Simulation summary

Task: estimate the ωB97X-D3(BJ) result for gaseous OsF (name: osmium monofluoride).
Answer: R_Os–F 1.823 Å

Q: What does r²SCAN-D4//ωB97X-D3(BJ) give for the gas-phase abstraction WCl6 + CH3 → WCl5 + CH3Cl (remark: the same calculation in ωB97M-V missed its lab check on transition metals' reaction enthalpies; strong spin-orbit coupling is left out)?
A: The molar reaction enthalpy Δ$_{r}$H at T = 298 K is -88.4 kJ mol⁻¹.

Q: What does PBEsol give for Mo_2 on single-layer MoTe$_{2}$ (lowest form found, unreacted with the surface) (remark: the same calculation in r2SCAN+rVV10 missed its lab check; rests on an intact structure that is metastable against reacting with the surface)?
A: The per-atom energy with the bulk metal as zero is 4.08 eV and the E$_{b}$/n relative to isolated gas-phase atoms (positive = bound) is 3.04 eV.

Task: estimate the ωB97M-V//r²SCAN+rVV10 result for the reaction [C2F3O2]* + Hf(NMe2)4 → NMe2* + [C2F3O2]Hf(NMe2)3 (Hf(NMe2)4 = tetrakis(dimethylamido)hafnium) at a full inhibitor layer of CF3COOH (bound by CF3COOH + OH* → C2O2F3* + H2O; 3.4 per nm²) on amorphous SiO$_{2}$ with 4.1×10¹⁴ OH/cm² (1.45 nm² cell) (remark: not checked against measurements; one patch of a glass that a learned potential made; the separated products may be too high; the slab has a lower form).
Answer: ΔE, separated reactants → separated products -1.11 eV

Q: What does r²SCAN give for La$_{2}$O$_{3}$ (lanthanum oxide) (P$\bar{3}$m1, No. 164) (A-type structure, in shear on (0001) along [-12-10], other stresses relaxed) (remark: not checked against measurements; another distortion may set in much earlier; the structure may change to another form before the highest stress; the functionals may not fail in the same way; the indices depend on the axes' setting, which may be turned 180° about c from the usual one)?
A: The engineering shear strain γ at the ideal shear strength is 45.5 %.

Task: estimate the a collision-limit estimate on ωB97M-V//PBE0-D3(BJ) with Lindemann falloff result for the gas-phase reaction AlCpI2 → AlI2 + Cp (remark: not checked against measurements).
Answer: log10 of the upper limit to the rate constant in s⁻¹ at 300 °C in 100 Pa of N$_{2}$ -10.5

Task: estimate the HSE06-D3(BJ)//r²SCAN+rVV10 result for the etch reaction 1/2 Cr2O3(s) + 3 Hhfac(g) → Cr(hfac)3(g) + 1.5 H2O(g) of periodic bulk crystal of Cr$_{2}$O$_{3}$ (R-3c) (remark: only r2SCAN+rVV10 has a lab check's verdict).
Answer: ΔE$_{rxn}$ per atom removed (overall reaction) -0.55 eV

Task: estimate the PBE0-D3(BJ)/SMD//B3LYP-D4 with no outer waters result for the aqueous conversion of [Zr(NH2O)(OH)3(H2O)2] (distorted pentagonal bipyramidal, singlet, ligand bound by 1 O on N and 1 amine N) to [Zr(NH2OH)(OH)4(H2O)] (octahedral, singlet, ligand bound by 1 O on N, protonated at amine N) (balanced by liquid water; ligand, in any protonation state: hydroxylamine) (remark: not checked against measurements).
Answer: Gibbs energy change under standard-state conditions at 25 °C -7.2 kJ mol⁻¹

Task: estimate the r²SCAN+rVV10 result for perovskite BaTiO3 with 2 Zr for Ti in 8 formula units (one quasi-random cell, stress-free, space group Cm, pseudocubic axes a ≤ b ≤ c) (remark: this method missed its lab check; the cell is polar, so this may be a frozen ferroelectric's response).
Answer: wavenumber of the soft transverse optical phonon polarised along a 165 1/cm, ω$_{soft}$ (E ∥ b) 165 1/cm, c-axis soft-mode frequency 166 1/cm, soft-mode fraction of the ionic dielectric tensor component ε$_{ion}$,aa 0.11, soft-mode fraction of the ionic dielectric constant along b 0.11 and fraction of the c-axis ionic permittivity due to the soft mode 0.21

Q: What does HSE06 on r²SCAN+rVV10 geometries give for wurtzite GaN carrying Zn on the cation sublattice at 8.33% site occupancy and O on the anion sublattice at 8.33% site occupancy (stress-free, one quasi-random Ga44Zn4N44O4 cell) (remark: this method missed its lab check)?
A: The calculated band gap (counting any defect levels) is 3.03 eV.

Task: estimate the transition-state theory on RPBE//r²SCAN+rVV10 result for the reaction AsH3(g) → AsH2* + H* (dissociative adsorption; AsH2 goes to the Si atom and H to the Sb atom) at the two atoms of one dimer (bare Si and bare Sb) on clean Si(001)-2×1 (2.36 nm² cell) (remark: r2SCAN+rVV10 missed its lab check on barriers; a barrierless path may exist; a lower path may exist; the adsorbed state is at another site).
Answer: log10[k(400 °C)/s⁻¹], starting from the adsorbed state 5.6, log10[k(600 °C)/s⁻¹], starting from the adsorbed state 7.4 and log10[k(800 °C)/s⁻¹], starting from the adsorbed state 8.5

Task: estimate the PBEsol on HSE06 geometries result for a missing gallium atom (VGa) in alpha-GaN (charge -1, spin 1, about Cs symmetry, nucleus: Ga with 4 N at 1.86 to 1.97 Å, 3.87 Å from the atom with the most spin) (remark: the isotropic part lacks core polarization).
Answer: A$_{iso}$(⁶⁹Ga) -14.8 MHz and Ga-69 dipolar hyperfine constant A$_{dip}$ (A∥ = A$_{iso}$ + 2A_dip) 0.01 MHz

Task: estimate the B2GP-PLYP-D3(BJ)//ωB97X-D3(BJ) result for the gas-phase dissociative ionization e⁻ + SiMeF → SiF⁺ + CH3 + 2 e⁻ (remark: not checked against measurements).
Answer: thermochemical threshold at 0 K 10.46 eV

Q: What does transition-state theory on r²SCAN+rVV10 give for the reaction [C5H7O2]* + HfCp(NMe2)3 → NMe2* + [C5H7O2]Hf(C5H5)(NMe2)2* (HfCp(NMe2)3 = (cyclopentadienyl)tris(dimethylamido)hafnium) at a full inhibitor layer of acetylacetone (enol) (bound by Hacac → C5H7O2* + ½ H2; 2.7 per nm²) on clean W(110) surface (1.48 nm² cell, gas at 10 Pa) (remark: not checked against measurements; from a constrained structure, not a true saddle; the final products' energy is unknown; with estimated vibrations)?
A: The common logarithm of the net per-site reaction rate in s⁻¹ at 150 °C, competition from other reactions ignored is -52.0, the common logarithm of the net per-site reaction rate in s⁻¹ at 250 °C, competition from other reactions ignored is -43.4 and the common logarithm of the net per-site reaction rate in s⁻¹ at 350 °C, competition from other reactions ignored is -37.6.

Task: estimate the LDA result for P21/c Hf$_{0.5}$Zr$_{0.5}$O$_{2}$ with 3.12% of the cations replaced by Mg, charge-balanced by O vacancies at 1.56% site concentration (clamped to the polar phase's (001) plane at +1% biaxial strain, in its own lowest orientation, one quasi-random Zr16Hf15MgO63 cell) (remark: not checked against measurements).
Answer: shortest edge length of the pseudo-cubic unit cell 5.046 Å, intermediate-length cell edge in the pseudocubic setting 5.192 Å and largest of the three pseudocubic cell lengths 5.240 Å

Task: estimate the LAK on r²SCAN geometries result for an In atom (neighbours O at 2.15, 2.16, 2.22, 2.33, 2.38 and 2.63 Å; H at 1.82 Å; nearest metal Ga at 3.12 Å; 1.82 Å from the defect) at an O vacancy holding one H (charge +1; as H on metal; the missing O was bonded to 2 In and 1 Ga; nearest metals In at 2.0 Å, In at 2.1 Å, Ga at 2.8 Å, In at 3.1 Å and Ga at 3.2 Å) in indium gallium oxide (amorphous, 2 In per 1 Ga) (remark: such values missed their lab check, which had only other elements; a learned potential made the glass; includes a lasting rearrangement of the glass).
Answer: indium-115 quadrupolar coupling C_Q -253 MHz and electric-field-gradient (EFG) asymmetry η 0.68

Task: estimate the scalar-relativistic ωB97M-V result for the Lu–Au pair (neutral atoms, isolated) (lowest electronic state found, classical scattering by the repulsive part of the potential, by centre-of-mass energy) (remark: not checked against measurements).
Answer: σ$_{MT}$(E = 100 eV) 5.37 Å², σ$_{MT}$(E = 300 eV) 3.58 Å², σ$_{MT}$(E = 1000 eV) 2.16 Å² and σ$_{MT}$(E = 3000 eV) 1.28 Å²

Task: estimate the PBEsol on HSE06 geometries result for yttrium on a lattice site (YSi) in diamond cubic Si (Fd$\bar{3}$m, No. 227) (charge 0, spin 1/2, about C1 symmetry, nucleus: Si with 4 Si at 2.32 to 2.37 Å, 2.32 Å from the atom with the most spin) (remark: sensitive to the k-mesh; the isotropic part lacks core polarization).
Answer: ²⁹Si isotropic hyperfine coupling constant -37.9 MHz and A$_{dip}$(²⁹Si) (A∥ = A$_{iso}$ + 2A_dip) -1.62 MHz

Q: What does ωB97M-V/C-PCM//B3LYP-D4 give for the aqueous cleavage of the Ti-O bond of Ti(OH)2F-OTi(OH)3 (a cluster model of TiO2) by H2O2 (keeping its O-O bond) (3 further explicit waters, etchant at 1 mol/L, a path on which the metal first binds the new group) (remark: this method missed its lab check; includes the metal's uptake of water; the metal may hold too few waters; forms with a further bridge, which can be much lower, were left out)?
A: The Gibbs free energy of the reactant complex relative to the separated reactants at 25 °C is 11.8 kJ mol⁻¹, the ΔG‡(TS1) vs. separated reactants (Ti–O formation, 25 °C) is 8.0 kJ mol⁻¹, the G$_{rel}$ of the 1st intermediate (intact bond, new metal-bound group other than H2O, T = 25 °C, referenced to separated reactants) is -2.8 kJ mol⁻¹, the ΔG(separated reactants → TS2) at 25 °C (H transfer) is 10.5 kJ mol⁻¹, the relative Gibbs energy ΔG of INT2 (bond uncleaved, incoming non-water group bound to the metal, 25 °C, separated reactants as zero) is -4.1 kJ mol⁻¹ and the free energy of intermediate 3 with respect to the isolated reactants at 25 °C (bond not yet cleaved, metal bearing a new group other than water) is -56.4 kJ mol⁻¹.

Task: estimate the PBEsol + Landauer transport result for substitutional Mn on Ru sites at the Σ3 (111)[1$\bar{1}$0] STGB in CsCl-structured RuAl (3.24 solute atoms per nm²) (remark: the same calculation in r2SCAN missed its lab check on pure metals' clean boundaries; the functionals differ widely on the added resistance; what a magnetic solute adds depends strongly on the functional; may not be converged).
Answer: spin-up RA product 2.38 fΩ m² and spin-down channel area-specific resistance 4.01 fΩ m²

Task: estimate the r²SCAN+rVV10 result for one Ar atom in hydrogenated amorphous silicon carbonitride (SiCN:H) with 21% H (modelled as Si46N32C26H28) (at one cell's bottleneck, in a ring of 6 Si, 3 C and 3 N atoms, centred 0.64 Å from the nearest atom of the undisturbed glass, closest contact Ar to H 2.30 Å, at the transition state) (remark: the glass is a bond-switching model; bonds of the glass change).
Answer: harmonic wavenumber ν̃ of the highest-frequency guest mode in a rigid glass matrix 350 1/cm and guest harm. vib. freq. (2nd highest, glass fixed) 230 1/cm

Task: estimate the r²SCAN result for a Ga atom (bonded to 4 O; 3.74 Å from the defect) at an O vacancy holding one H (charge -1; as H on metal; the missing O was bonded to 3 Ga; nearest metals Ga at 2.1 Å, Ga at 2.2 Å, Ga at 2.3 Å, Ga at 3.1 Å and Ga at 3.7 Å) in indium gallium oxide (amorphous, 1 In per 5 Ga) (remark: such values missed their lab check; a learned potential made the glass; metals trap two of the electrons, and in HSE06 such forms are almost never as stable as charge +1; includes a lasting rearrangement of the glass).
Answer: quadrupole interaction constant C_Q of the ⁷¹Ga nucleus -11.6 MHz and electric-field-gradient (EFG) asymmetry η 0.43

Task: estimate the transition-state theory on rev-vdW-DF2//r²SCAN+rVV10 result for (2,4-dimethylpentadienyl)(ethylcyclopentadienyl)ruthenium adsorbed on a full inhibitor layer of bis(dimethylamino)dimethylsilane (bound by SiMe2(NMe2)2 → SiC6H17N2* + ½ H2; 1.9 per nm²) on clean Ru(0001) surface (1.57 nm² cell) (remark: not checked against measurements; with estimated vibrations).
Answer: 150 °C rate constant for desorption as the intact molecule, as log10(k/s⁻¹) 12.2

Task: estimate the r²SCAN+rVV10 result for trimethyl(pyrrolidino)silane adsorbed on amorphous Al2O3 with 7.2 OH per nm² (coverage 0.90 per nm², intact) (remark: one small patch, and a learned potential made the glass; the surface is metastable, as it has a lower form; a bond of the surface opens).
Answer: total Bader charge summed over the adsorbate atoms, net of nuclear charge 0.03 e and adsorption-induced vacuum level shift -0.99 eV